Computed values

r²SCAN gives Ti2FeNi in P4/mmm a Bader partial charge averaged over Ti sites of 1.28 e, a Bader partial charge averaged over Fe sites of -1.19 e and a Bader partial charge averaged over Ni sites of -1.37 e.
r²SCAN predicts that BaLaMg4Pt2 in Amm2, #38 has a Bader partial charge averaged over Ba sites of 1.02 e, a Bader partial charge averaged over La sites of 1.26 e, a Bader partial charge averaged over Mg sites of 1.05 e and a Bader partial charge averaged over Pt sites of -3.23 e.
r²SCAN predicts that CuScTeO6 in P42nm has a Bader partial charge averaged over Cu sites of 1.53 e, a Bader partial charge averaged over Sc sites of 2.15 e, a Bader partial charge averaged over Te sites of 3.45 e and a Bader partial charge averaged over O sites of -1.19 e.
r²SCAN gives V2W3Mo2 in C2/m, #12 a Bader partial charge averaged over V sites of 0.75 e, a Bader partial charge averaged over W sites of -0.40 e and a Bader partial charge averaged over Mo sites of -0.15 e.
r²SCAN+rVV10 gives Ta2CSe2 in R-3m, #166 a Bader partial charge averaged over Ta sites of 1.79 e, a Bader partial charge averaged over C sites of -2.04 e and a Bader partial charge averaged over Se sites of -0.77 e.
r²SCAN predicts that Rb2U3O8(IO3)4 in P-1, #2 has a Bader partial charge averaged over Rb sites of 0.91 e, a Bader partial charge averaged over U sites of 3.06 e, a Bader partial charge averaged over I sites of 2.72 e and a Bader partial charge averaged over O sites of -1.09 e.
r²SCAN gives Y2CuAgGa2 in P3m1, #156 a Bader partial charge averaged over Y sites of 1.68 e, a Bader partial charge averaged over Cu sites of -0.80 e, a Bader partial charge averaged over Ag sites of -1.03 e and a Bader partial charge averaged over Ga sites of -0.77 e.
r²SCAN predicts that Zr6Ru5Pd in Immm has a Bader partial charge averaged over Zr sites of 1.54 e, a Bader partial charge averaged over Ru sites of -1.58 e and a Bader partial charge averaged over Pd sites of -1.35 e.
r²SCAN gives TmRhIn in P-62m a Bader partial charge averaged over Tm sites of 1.58 e, a Bader partial charge averaged over Rh sites of -1.52 e and a Bader partial charge averaged over In sites of -0.06 e.
r²SCAN predicts that La2Rh3Ga2 in Cmcm, #63 has a Bader partial charge averaged over La sites of 1.47 e, a Bader partial charge averaged over Rh sites of -1.06 e and a Bader partial charge averaged over Ga sites of 0.11 e.
r²SCAN gives Sc3Ru2 in I4/mmm, #139 a Bader partial charge averaged over Sc sites of 1.37 e and a Bader partial charge averaged over Ru sites of -2.06 e.
r²SCAN gives AuNbS2 in P63/mmc, #194 a Bader partial charge averaged over Au sites of 0.17 e, a Bader partial charge averaged over Nb sites of 1.53 e and a Bader partial charge averaged over S sites of -0.85 e.
r²SCAN+rVV10 gives C2H10Cl2N2O in P21/c, #14 a Bader partial charge averaged over C sites of 0.36 e, a Bader partial charge averaged over H sites of 0.36 e, a Bader partial charge averaged over O sites of -1.18 e, a Bader partial charge averaged over N sites of -0.81 e and a Bader partial charge averaged over Cl sites of -0.75 e.
r²SCAN+U predicts that La3Np2O10 in P-1 has a Bader partial charge averaged over La sites of 2.17 e, a Bader partial charge averaged over Np sites of 2.79 e and a Bader partial charge averaged over O sites of -1.21 e.
r²SCAN gives AuZn4Ga in Imma, #74 a Bader partial charge averaged over Au sites of -0.80 e, a Bader partial charge averaged over Zn sites of 0.23 e and a Bader partial charge averaged over Ga sites of -0.14 e.
r²SCAN gives SiO2 in P212121, #19 a Bader partial charge averaged over Si sites of 3.37 e and a Bader partial charge averaged over O sites of -1.69 e.
r²SCAN predicts that SrPdP in P213, #198 has a Bader partial charge averaged over Sr sites of 1.40 e, a Bader partial charge averaged over Pd sites of -0.56 e and a Bader partial charge averaged over P sites of -0.83 e.
r²SCAN predicts that HfPdZn in Cmcm, #63 has a Bader partial charge averaged over Hf sites of 1.68 e, a Bader partial charge averaged over Pd sites of -1.55 e and a Bader partial charge averaged over Zn sites of -0.14 e.
r²SCAN gives YbPd2Si2 in I4/mmm, #139 a Bader partial charge averaged over Yb sites of 1.53 e, a Bader partial charge averaged over Pd sites of -0.81 e and a Bader partial charge averaged over Si sites of 0.05 e.
r²SCAN gives Ag2CdGeO4 in I-4, #82 a Bader partial charge averaged over Ag sites of 0.64 e, a Bader partial charge averaged over Cd sites of 1.25 e, a Bader partial charge averaged over Ge sites of 2.40 e and a Bader partial charge averaged over O sites of -1.23 e.
r²SCAN predicts that Ca2Pd4CuSb3 in P-4m2, #115 has a Bader partial charge averaged over Ca sites of 1.46 e, a Bader partial charge averaged over Pd sites of -0.69 e, a Bader partial charge averaged over Cu sites of 0.05 e and a Bader partial charge averaged over Sb sites of -0.07 e.
r²SCAN gives Hf6NiAl2 in P-62m, #189 a Bader partial charge averaged over Hf sites of 0.80 e, a Bader partial charge averaged over Ni sites of -2.10 e and a Bader partial charge averaged over Al sites of -1.33 e.
r²SCAN predicts that Au2Al in Pnma has a Bader partial charge averaged over Au sites of -0.99 e and a Bader partial charge averaged over Al sites of 1.97 e.
r²SCAN gives Hf6Zr3N in Cmc21, #36 a Bader partial charge averaged over Hf sites of 0.03 e, a Bader partial charge averaged over Zr sites of 0.60 e and a Bader partial charge averaged over N sites of -1.98 e.
r²SCAN predicts that La4CuAl3O12 in Im-3m, #229 has a Bader partial charge averaged over La sites of 2.16 e, a Bader partial charge averaged over Cu sites of 1.51 e, a Bader partial charge averaged over Al sites of 2.59 e and a Bader partial charge averaged over O sites of -1.49 e.
r²SCAN predicts that Ca2BN2F in Pnma, #62 has a Bader partial charge averaged over Ca sites of 1.58 e, a Bader partial charge averaged over B sites of 2.09 e, a Bader partial charge averaged over N sites of -2.19 e and a Bader partial charge averaged over F sites of -0.87 e.
r²SCAN+rVV10 predicts that C7H6Br2N4Zn in P21/c, #14 has a Bader partial charge averaged over Zn sites of 1.13 e, a Bader partial charge averaged over C sites of 0.52 e, a Bader partial charge averaged over N sites of -1.09 e, a Bader partial charge averaged over H sites of 0.14 e and a Bader partial charge averaged over Br sites of -0.64 e.
r²SCAN gives FePd14Pt in Amm2, #38 a Bader partial charge averaged over Fe sites of 0.91 e, a Bader partial charge averaged over Pd sites of -0.04 e and a Bader partial charge averaged over Pt sites of -0.37 e.
r²SCAN gives Ti5VC4 in C2/m a Bader partial charge averaged over Ti sites of 1.27 e, a Bader partial charge averaged over V sites of 1.57 e and a Bader partial charge averaged over C sites of -1.98 e.
r²SCAN predicts that SrZrSi2O7 in P21/c has a Bader partial charge averaged over Sr sites of 1.69 e, a Bader partial charge averaged over Zr sites of 2.77 e, a Bader partial charge averaged over Si sites of 3.32 e and a Bader partial charge averaged over O sites of -1.59 e.
r²SCAN gives La2Ni4Ga3Ge in P-4m2, #115 a Bader partial charge averaged over La sites of 1.53 e, a Bader partial charge averaged over Ni sites of -0.57 e, a Bader partial charge averaged over Ga sites of -0.13 e and a Bader partial charge averaged over Ge sites of -0.39 e.
r²SCAN+rVV10 gives C6H4CsNO3 in P21/c, #14 a Bader partial charge averaged over Cs sites of 0.91 e, a Bader partial charge averaged over C sites of 0.59 e, a Bader partial charge averaged over O sites of -1.29 e, a Bader partial charge averaged over N sites of -1.35 e and a Bader partial charge averaged over H sites of 0.20 e.